We ran r2SCAN+D3(BJ) on TiSe2 (titanium(IV) selenide) (P6_3mc, hexagonal) (+1.6% biaxial strain in the (0001) plane, other dimensions held) and found that its mean distance to the nearest neighbour is 2.560 Å, its shortest distance from Ti to its first shell of neighbours is 2.558 Å and its longest distance from Ti to its first shell of neighbours is 2.563 Å. When CuTi4Al5 (P4/mmm, tetragonal) (+0.75% shear strain between [001] and [110]) is calculated with DFT-r2SCAN, the mean distance to the nearest neighbour is 2.737 Å, the shortest distance from Al to its first shell of neighbours is 2.556 Å and the longest distance from Al to its first shell of neighbours is 2.861 Å. When Ag2CoSnS4 (I-4) (+1% biaxial strain in the (001) plane, other dimensions held) is calculated with DFT-r2SCAN, the mean distance to the nearest neighbour is 2.381 Å, the shortest distance from Co to its first shell of neighbours is 2.293 Å and the longest distance from Co to its first shell of neighbours is 2.293 Å. We ran DFT-HSE06 on Ca2SnO4 (Pbam) (+3% biaxial strain in the (100) plane, other dimensions held) and found that its mean distance to the nearest neighbour is 2.179 Å, its shortest distance from Sn to its first shell of neighbours is 2.043 Å and its longest distance from Sn to its first shell of neighbours is 2.175 Å. We ran DFT-r2SCAN on Rh3Au (Cmmm, orthorhombic) (on the lattice of Pt3Au) and found that its mean distance to the nearest neighbour is 2.807 Å and its mean distance from the Rh site to its 12 nearest neighbours is 2.818 Å. When PbTiAs2O8 (C2/m, monoclinic) (on the lattice of BaTiAs2O8) is calculated with DFT-HSE06, the mean distance to the nearest neighbour is 1.785 Å and the mean distance from the Pb site to its 6 nearest neighbours is 2.760 Å. When Ag3InSnBi (R3, rhombohedral) (+3% shear strain between [0001] and [1-100]) is calculated with DFT-r2SCAN (remark: doubtful: the cells may differ in a second way, such as a distortion that only some of them made, so their differences needn't come from the stated change), the mean distance to the nearest neighbour is 2.927 Å, the shortest distance from In to its first shell of neighbours is 3.039 Å and the longest distance from In to its first shell of neighbours is 3.616 Å. We ran DFT-r2SCAN on LaAuSe2 (Pc, monoclinic) (on the lattice of LaAuS2) and found that its mean distance to the nearest neighbour is 2.647 Å and its mean distance from the Se site to its first shell of neighbours is 2.761 Å. When FeSi2 (iron disilicide) (Cmce, orthorhombic) (-3% biaxial strain in the (010) plane, other dimensions held) is calculated with DFT-HSE06, the mean distance to the nearest neighbour is 2.256 Å, the shortest distance from Fe to its first shell of neighbours is 2.254 Å and the longest distance from Fe to its first shell of neighbours is 2.371 Å. We ran DFT-r2SCAN on SrHgAs (P-6m2, hexagonal) (on the lattice of SrAuAs) and found that its mean distance to the nearest neighbour is 2.838 Å and its mean distance from the Hg site to its 3 nearest neighbours is 2.570 Å. We ran DFT-r2SCAN on Mg2SiGeO6 (P1) (+1.5% uniaxial strain along [001], other dimensions held) and found that its mean distance to the nearest neighbour is 1.772 Å, its shortest distance from Mg to its first shell of neighbours is 1.826 Å and its longest distance from Mg to its first shell of neighbours is 2.334 Å. We ran DFT-PBEsol on FeCoNi5 (Imm2, orthorhombic) (on the lattice of FeNi5Pt) and found that its mean distance to the nearest neighbour is 2.495 Å and its mean distance from the Co site to its 12 nearest neighbours is 2.520 Å. We ran rev-vdW-DF2 on CuSn2O3 (P4mm, tetragonal) (on the lattice of CdSn2O3) and found that its mean distance to the nearest neighbour is 2.133 Å and its mean distance from the Cu site to its 4 nearest neighbours is 1.994 Å. We ran DFT-r2SCAN on Cd2GeO4 (cadmium orthogermanate) (Pbam, orthorhombic) (on the lattice of Cd2SnO4) and found that its mean distance to the nearest neighbour is 2.069 Å and its mean distance from the Ge site to its 6 nearest neighbours is 2.001 Å. When Ti4FeRh (P4/mmm, tetragonal) (-1.5% uniaxial strain along [110], other dimensions held) is calculated with DFT-r2SCAN, the mean distance to the nearest neighbour is 2.594 Å, the shortest distance from Rh to its first shell of neighbours is 2.638 Å and the longest distance from Rh to its first shell of neighbours is 2.664 Å. When Ru3Ni (Pmm2, orthorhombic) (+1.5% biaxial strain in the (001) plane, other dimensions held) is calculated with DFT-r2SCAN, the mean distance to the nearest neighbour is 2.605 Å, the shortest distance from Ni to its first shell of neighbours is 2.594 Å and the longest distance from Ni to its first shell of neighbours is 2.735 Å. When θ-tantalum(III) nitride (P-6m2, hexagonal) (+4.5% shear strain between [1-100] and [11-20]) is calculated with DFT-r2SCAN, the mean distance to the nearest neighbour is 2.204 Å, the shortest distance from Ta to its first shell of neighbours is 2.204 Å and the longest distance from Ta to its first shell of neighbours is 2.248 Å. We ran DFT-r2SCAN on Ir3Pt4Cu (P4/mmm) (on the lattice of Co3Pt4Cu) and found that its mean distance to the nearest neighbour is 2.630 Å and its mean distance from the Ir site to its 12 nearest neighbours is 2.686 Å. We ran DFT-HSE06 on ordered CdBe2Se1.5Te1.5 (P3m1, trigonal) (+2.4% biaxial strain in the (0001) plane, other dimensions held) and found that its mean distance to the nearest neighbour is 2.410 Å, its shortest distance from Cd to its first shell of neighbours is 2.620 Å and its longest distance from Cd to its first shell of neighbours is 2.804 Å. We ran DFT-PBEsol on CoPd2 (Cmcm) (spins 90° spiral) and found that its mean distance to the nearest neighbour is 2.607 Å. When Ga2BiSbO8 (Immm, orthorhombic) (on the lattice of In2BiSbO8) is calculated with DFT-r2SCAN, the mean distance to the nearest neighbour is 2.064 Å and the mean distance from the Ga site to its 6 nearest neighbours is 2.095 Å. We ran DFT-r2SCAN on Ga6AsP5 (C222, orthorhombic) (+1.6% uniaxial strain along [010], other dimensions held) and found that its mean distance to the nearest neighbour is 2.380 Å, its shortest distance from Ga to its first shell of neighbours is 2.373 Å and its longest distance from Ga to its first shell of neighbours is 2.439 Å. When Sn2HfSe5S (Cm, monoclinic) (on the lattice of Sn2PtSe5S) is calculated with r2SCAN+D3(BJ), the mean distance to the nearest neighbour is 2.637 Å and the mean distance from the Hf site to its 6 nearest neighbours is 2.630 Å. When CuMoO4 (cupric molybdate) (Cmcm, orthorhombic) (+2.4% uniaxial strain along [100], other dimensions held) is calculated with DFT-HSE06, the mean distance to the nearest neighbour is 1.801 Å, the shortest distance from O to its first shell of neighbours is 1.695 Å and the longest distance from O to its first shell of neighbours is 2.013 Å. When Mn2CoPt2Pd3 (Amm2, orthorhombic) (on the lattice of Mn2CoPt2Ni3) is calculated with DFT-r2SCAN, the mean distance to the nearest neighbour is 2.570 Å and the mean distance from the Pd site to its 12 nearest neighbours is 2.624 Å. We ran DFT-r2SCAN on ordered CdS0.5Se0.5 (R-3m, rhombohedral) (+1.5% shear strain between [1-100] and [11-20]) and found that its mean distance to the nearest neighbour is 2.759 Å, its shortest distance from Se to its first shell of neighbours is 2.812 Å and its longest distance from Se to its first shell of neighbours is 2.832 Å. We ran DFT-HSE06 on LaYO3 (R-3) (+1.5% biaxial strain in the (11-20) plane, other dimensions held) and found that its mean distance to the nearest neighbour is 2.297 Å, its shortest distance from Y to its first shell of neighbours is 2.274 Å and its longest distance from Y to its first shell of neighbours is 2.352 Å. We ran DFT-PBEsol on Co3Rh3Pt2 (Pmm2, orthorhombic) (on the lattice of Fe3Co3Pt2) and found that its mean distance to the nearest neighbour is 2.534 Å and its mean distance from the Rh site to its 12 nearest neighbours is 2.569 Å. When CuCo2Al3 (I4/mmm, tetragonal) (+2.25% shear strain between [100] and [001]) is calculated with DFT-r2SCAN, the mean distance to the nearest neighbour is 2.434 Å, the shortest distance from Al to its first shell of neighbours is 2.409 Å and the longest distance from Al to its first shell of neighbours is 2.970 Å. We ran DFT-HSE06 on RbSeO2F (P2_1/m, monoclinic) (+1.6% biaxial strain in the (001) plane, other dimensions held) and found that its mean distance to the nearest neighbour is 1.962 Å, its shortest distance from F to its first shell of neighbours is 1.862 Å and its longest distance from F to its first shell of neighbours is 1.862 Å. We ran DFT-PBEsol on Zr5Rh4Co (P4/mmm) (on the lattice of Ti5Rh4Co) and found that its mean distance to the nearest neighbour is 2.629 Å and its mean distance from the Zr site to its first shell of neighbours is 2.743 Å. When Ca3NiTiO6 (R-3c, rhombohedral) (on the lattice of Ca3NiMnO6) is calculated with DFT-r2SCAN, the mean distance to the nearest neighbour is 2.059 Å and the mean distance from the Ti site to its 6 nearest neighbours is 1.944 Å.